Simulation summary

La4GeTe3 (Pm-3m); r2SCAN+rVV10; calculated density: 6.36 g/cm³; decomposition energy (negative if stable): 45 meV atom⁻¹; cohesive energy Ec: 5.23 eV per atom; N(EF): 0.43 per eV per atom
wurtzite-derived Mg₂SbN₃, temperature: 300; DFT-PBEsol; κ_lat,c (300 K, BTE, PBEsol): 43.35 W/m·K
1T-titanium disulfide; r2SCAN+rVV10; net magnetization: 0.00 μB per atom
bismuth orthoborate (BiBO₃) (P2₁/c, monoclinic); Boltzmann equation in r2SCAN; fractional contribution of intermode tunnelling to κph at T = 300 K from the phonon Boltzmann equation in r2SCAN: 17.93 %; max/min LTC anisotropy at 300 K (DFT-r2SCAN + BTE): 1.48; smallest eigenvalue of the κL tensor at 300 K (r2SCAN-BTE): 1.65 W/m·K; average phonon linewidth-to-frequency ratio at 300 K from the Boltzmann transport equation with r2SCAN: 3.39 %; lattice thermal conductivity (κxx + κyy + κzz)/3 at 300 K (r2SCAN, BTE): 2.06 W/m·K
rubidium ditungstate (Rb₂W₂O₇) (P2₁/c, monoclinic); an optimally tuned hybrid (PBE-based); short-range HFX fraction αSR (tuned): 23.2 %; spread Ω of the Wannier function used in the optimal tuning: 1.19 Å²
TaO(AsO₄) (Pnma, orthorhombic); DFT-HSE06; mean atomic volume: 15.8 Å³/atom
Sc₂AgTl (Fm3̄m, cubic); r2SCAN+rVV10; ΔHf: -0.35 eV per atom
CaV₄O₁₀ (Pmm2, orthorhombic); r2SCAN+U; calculated density: 3.45 g/cm³; decomposition energy (negative if stable): 39 meV atom⁻¹
CaAg₂In (Fm3̄m, cubic); DFT-r2SCAN; mean atomic volume: 21.4 Å³/atom
LiNbO3-type zinc metastannate (R3c, rhombohedral); DFT-HSE06; calculated minimum direct energy gap: 3.15 eV; calculated Eg^SOC: 3.14 eV; vs observed: band gap 3.4 eV
magnesium oxide (MgO) (Fm3̄m, cubic); DFT-r2SCAN; total (electronic + ionic) dielectric constant: 9.8; vs observed: static permittivity 9.6 (cubic)
Cu₂MgGeTe₄ (I4̄, tetragonal), temperature: 300; r2SCAN+rVV10; c-axis lattice thermal conductivity at 300 K from the Boltzmann transport equation with r2SCAN: 5.19 W/m·K
Pr2CuFeO6 (P21/c); r2SCAN+U (remark: without scattering by spins); κL along a at 300 K (BTE, r2SCAN+U): 5.80 W/m·K; r2SCAN+U phonon thermal conductivity in the b direction at 300 K from the Boltzmann transport equation: 4.41 W/m·K; κph ∥ c (300 K, BTE, r2SCAN with Hubbard U): 5.52 W/m·K; lattice thermal conductivity along the most conductive direction at 300 K (BTE, r2SCAN+U): 5.80 W/m·K; average κL at 300 K without isotope scattering (r2SCAN+U, phonon BTE): 5.18 W/m·K
Mg₂ZnP₂ (P3m1, trigonal), temperature: 300; Boltzmann equation in the hybrid HSE06; average κL at 300 K (HSE06, BTE): 1.99 W/m·K; lattice thermal conductivity along the least conductive direction at 300 K (BTE, HSE06): 1.45 W/m·K; HSE06 Boltzmann-transport lattice thermal conductivity anisotropy (highest/lowest direction) at 300 K: 1.56; phonon ⟨Γ/ω⟩ at 300 K (HSE06, BTE): 4.77 %; wave-like tunneling fraction of κL at 300 K from the Boltzmann transport equation with HSE06: 12.31 %
Hf₃C₂S (P6₃/mmc, hexagonal); the bands' velocities (r2SCAN, with PBEsol's spin-orbit correction); bare plasma frequency from the r2SCAN functional, after any correction for spin-orbit effects: 3.02 eV
Pd6Ag2P (Fm-3m); DFT-r2SCAN; mean atomic volume: 16.0 Å³/atom
Sr₄SnN₄ (C2/c, monoclinic), (111) surface plane; DFT-r2SCAN; surface formation energy: 0.82 J/m^2
ordered Ga₀.₂Al₀.₈Sb (Imm2, orthorhombic); DFT-HSE06; κL along the highest-κL direction (BTE, HSE06, 300 K): 44.79 W/m·K
MnCo3Ge2 (Pmma); DFT-r2SCAN; calculated E_gap: 0.00 eV
M'-type thulium tantalate; an optimally tuned hybrid (PBE-based) (remark: 4f levels left out); calculated direct–fundamental bandgap difference (optimally tuned hybrid functional): 0.40 eV; short-range HFX fraction αSR (tuned): 25.5 %; spread Ω of the Wannier function used in the optimal tuning: 1.11 Å²
PtAg₈ (I4/mmm, tetragonal), (100) surface plane; DFT-r2SCAN; surface formation energy: 1.11 J/m^2
PtS (P42/m); DFT-r2SCAN; lattice thermal conductivity along the a axis at 300 K from the Boltzmann transport equation with r2SCAN: 33.16 W/m·K; component of the lattice thermal conductivity tensor along b at 300 K (DFT-r2SCAN, BTE): 33.16 W/m·K; c-axis lattice thermal conductivity at 300 K from the Boltzmann transport equation with r2SCAN: 29.85 W/m·K; Λ50 at 300 K (phonon BTE, r2SCAN): 151.4 nm; direction-averaged phonon thermal conductivity of the isotopically pure crystal at 300 K from the Boltzmann transport equation with r2SCAN: 34.64 W/m·K; four-phonon scattering fraction for heat-carrying modes at 300 K from the Boltzmann transport equation with r2SCAN: 17.8 %
SrGa₄Se₇ (Pmn2₁, orthorhombic), (001) surface plane; r2SCAN+rVV10; surface formation energy: 0.59 J/m^2
Zr₂CO (C2/c, monoclinic); DFT-r2SCAN; resistivity ρ at 300 K: 24.3 micro-ohm cm
Mg₄HgS₅ (R3m, rhombohedral); DFT-HSE06; highest Γ-point phonon frequency without LO–TO splitting (HSE06): 406 cm^-1; IR intensity of the strongest mode (HSE06): 1227 km/mol per formula unit; summed intensity of all IR-active modes per unit volume with the HSE06 hybrid functional: 16.37 km/mol per Å³; HSE06 intensity of the strongest IR band as a share of the total IR intensity: 32 %; HSE06 frequency of the most intense IR mode: 325 cm^-1
Co₉Ge₄B₂ (I4̄2m, tetragonal); Meep, on r2SCAN; wire-grid polarisation extinction ratio for 248 nm light: 40.2 dB; WGP transmission T (λ = 248 nm): 42 %
Co₃AlSi₅ (Imm2, orthorhombic); DFT-r2SCAN; energy width of the hyperbolic regime: 0.00 eV; CIE 1976 a,b chroma: 13; lightness in CIE L*a*b* colour space: 64; a* (+ red, − green): 13; CIE b*: 3; smallest principal value of ħω_p: 5.20 eV
MnSnF₆ (R3̄, rhombohedral); r2SCAN+rVV10; net magnetization: 0.00 μB per atom
ScAlCO (P6₃mc, hexagonal), (101̄0) surface plane; DFT-r2SCAN; ionization energy: 4.15 eV
CaPt₂AlSi (P4/nmm, tetragonal); DFT-r2SCAN; calculated density: 9.01 g/cm³; decomposition energy (negative if stable): 1 meV atom⁻¹; cohesive energy Ec: 5.42 eV per atom; N(EF): 0.52 per eV per atom
Y3Ag4Sn4 (C2/m); DFT-r2SCAN; net magnetization: 0.00 μB per atom
Y₂Sc₃Rh₂ (C2/c, monoclinic); Meep, on r2SCAN; dense L/S contrast of the mask: 93.8 %; best focus (BF) difference between two pitches on the photomask: 12.0 nm